First-principles data

| Crystal | Symmetry | Case | Functional | Remark | Result |
|---|---|---|---|---|---|
| tetragonal cobalt distannide | I4/mcm | - | GGA-PBEsol | - | electronic density of states near the Fermi level (within about 0.2 eV) 0.489 states/eV per atom |
| rhombohedral RhRu6 intermetallic | R-3m | - | GGA-PBEsol | - | electronic density of states near the Fermi level (within about 0.2 eV) 1.050 states/eV per atom; GH 205.2 GPa; E_Hill 511.3 GPa; C11 647.9 GPa; C12 200.2 GPa; C13 160.9 GPa |
| Ti4Si2CN | P-3m1 | - | HSE12s | - | electronic density of states near the Fermi level (within about 0.2 eV) 0.292 states/eV per atom; GH 142.9 GPa; E_Hill 346.2 GPa; C11 356.1 GPa; C12 100.4 GPa; C13 122.0 GPa |
| orthorhombic tin carbide Sn7C | Pmm2 | - | r²SCAN | - | electronic density of states near the Fermi level (within about 0.2 eV) 0.148 states/eV per atom |
| SrCu | R-3m | - | r²SCAN | - | electronic density of states near the Fermi level (within about 0.2 eV) 0.536 states/eV per atom; Fermi velocity averaged over the Fermi surface 5.197 10⁵ m/s |
| cubic LuAuPd4 intermetallic | F-43m | - | rev-vdW-DF2+U+SOC | - | electronic density of states near the Fermi level (within about 0.2 eV) 0.606 states/eV per atom |
| tetragonal AuIn intermetallic | P4/mmm | - | rSCAN | - | electronic density of states near the Fermi level (within about 0.2 eV) 0.368 states/eV per atom; Fermi velocity averaged over the Fermi surface 11.83 10⁵ m/s |
| monoclinic Sc4AsSe4 | C2/m | lattice fixed to that of Sc4AsTe4 | r²SCAN | - | electronic density of states near the Fermi level (within about 0.2 eV) 0.409 states/eV per atom; GH 27.91 GPa; E_Hill 61.34 GPa; VRH Poisson's ratio 0.099; longitudinal wave speed cL in a polycrystal 3.977 km/s; transverse sound velocity vt of the polycrystalline aggregate 2.654 km/s |
| cubic AuGeSb | F-43m | +3% [110] uniaxial strain | DFT-LDA | - | electronic density of states near the Fermi level (within about 0.2 eV) 0.294 states/eV per atom; Fermi velocity averaged over the Fermi surface 7.611 10⁵ m/s |
| MgCoIrSn | F-43m | - | MS-B86bl | - | electronic density of states near the Fermi level (within about 0.2 eV) 0.442 states/eV per atom; Fermi velocity averaged over the Fermi surface 5.820 10⁵ m/s; spin polarization ratio near the Fermi energy 4.42 %; largest single-site spin moment (m_max) 1.287 μ_B |
| Pd2CuSn | P4/mmm | - | r²SCAN | - | electronic density of states near the Fermi level (within about 0.2 eV) 0.567 states/eV per atom |
| orthorhombic MnAu5 intermetallic | Amm2 | - | r²SCAN | not the ground state | electronic density of states near the Fermi level (within about 0.2 eV) 0.298 states/eV per atom; spin polarization ratio near the Fermi energy -12.50 %; largest single-site spin moment (m_max) 4.396 μ_B |
| cubic niobium | Im-3m | - | TM | - | electronic density of states near the Fermi level (within about 0.2 eV) 1.528 states/eV per atom; Fermi velocity averaged over the Fermi surface 5.560 10⁵ m/s |
| monoclinic Y2Pt2Ga3 intermetallic | C2/m | lattice fixed to that of Y2Ni2Ga3 | GGA-PBEsol | - | electronic density of states near the Fermi level (within about 0.2 eV) 0.640 states/eV per atom |
| rutile niobium dioxide | - | - | mBEEF | - | electronic density of states near the Fermi level (within about 0.2 eV) 0.446 states/eV per atom; energy relative to the I41/a phase 60.15 meV per atom |
| cubic Pt7Pd intermetallic | Fm-3m | - | HSEsol | - | electronic density of states near the Fermi level (within about 0.2 eV) 1.023 states/eV per atom |
| hexagonal Mg2CoSn intermetallic | P63/mmc | ε_biax = -0.5% in the (0001) plane | r²SCAN | - | electronic density of states near the Fermi level (within about 0.2 eV) 0.531 states/eV per atom; total energy per atom referenced to zero strain 0.535 meV per atom; mean in-plane stress σ∥ (positive = tensile) -1.171 GPa |
| Ru6CoCu | Pm-3 | - | r²SCAN | - | electronic density of states near the Fermi level (within about 0.2 eV) 1.284 states/eV per atom; spin polarization ratio near the Fermi energy 7.45 %; largest single-site spin moment (m_max) 1.887 μ_B |
| cubic vanadium chromium germanide V6CrGe | Pm-3 | -2.4% [001] uniaxial strain | MS1 | - | electronic density of states near the Fermi level (within about 0.2 eV) 0.807 states/eV per atom |
| orthorhombic tantalum vanadium silicide TaV2Si6 | C222 | under 7.5 GPa pressure | SCAN | - | electronic density of states near the Fermi level (within about 0.2 eV) 0.442 states/eV per atom |
| trigonal palladium nickel indium antimonide PdNi2InSb | P3m1 | - | LAK | - | electronic density of states near the Fermi level (within about 0.2 eV) 0.511 states/eV per atom |
| tetragonal V2CrMo intermetallic | P4/mmm | lattice fixed to that of V2CrMn | GGA-PBEsol | - | electronic density of states near the Fermi level (within about 0.2 eV) 0.642 states/eV per atom; Fermi velocity averaged over the Fermi surface 6.451 10⁵ m/s; GH 111.3 GPa; E_Hill 302.9 GPa; C11 500.3 GPa; C12 336.7 GPa |
| cubic Pt2In intermetallic | Fm-3m | under 15 GPa pressure | r²SCAN | - | electronic density of states near the Fermi level (within about 0.2 eV) 0.252 states/eV per atom; Fermi velocity averaged over the Fermi surface 10.77 10⁵ m/s; enthalpy difference with respect to the P63/mmc structure 411.5 meV per atom |
| tetragonal TaPt3 intermetallic | I4/mmm | - | HSE | - | electronic density of states near the Fermi level (within about 0.2 eV) 0.229 states/eV per atom; GH 121.2 GPa; E_Hill 318.7 GPa; C11 407.2 GPa; C12 257.1 GPa; C13 214.1 GPa |
| monoclinic Ca5Mg intermetallic | C2/m | - | r2SCAN+SOC | - | electronic density of states near the Fermi level (within about 0.2 eV) 0.999 states/eV per atom |
| In2AlAs2Sb | P-3m1 | -1.5% biaxial strain in the (0001) plane, other dimensions held | HSE | - | electronic density of states near the Fermi level (within about 0.2 eV) 0.348 states/eV per atom |
| orthorhombic yttrium tungsten oxide YWO4 | Cmmm | ε_biax = +1.5% in the (010) plane | TASK | - | electronic density of states near the Fermi level (within about 0.2 eV) 0.404 states/eV per atom |
| hexagonal YPdGa intermetallic | P-62m | - | GGA-PBEsol | - | electronic density of states near the Fermi level (within about 0.2 eV) 0.660 states/eV per atom |
| hexagonal platinum silicide Pt2Si3 | P63/mmc | ε_biax = +3% in the (10-10) plane | PBEsol+SOC | - | electronic density of states near the Fermi level (within about 0.2 eV) 0.322 states/eV per atom |
| trigonal CoPd2CuSn4 intermetallic | P3m1 | lattice fixed to that of CoAu2CuSn4 | r²SCAN | - | electronic density of states near the Fermi level (within about 0.2 eV) 0.579 states/eV per atom |
| monoclinic Ag2Sn5 intermetallic | C2/m | - | GGA-PBEsol | - | electronic density of states near the Fermi level (within about 0.2 eV) 0.437 states/eV per atom |
| orthorhombic CoNi4Ag3 intermetallic | Cmmm | - | r2SCAN+rVV10 | - | electronic density of states near the Fermi level (within about 0.2 eV) 0.857 states/eV per atom; spin polarization ratio near the Fermi energy -69.54 %; largest single-site spin moment (m_max) 2.186 μ_B |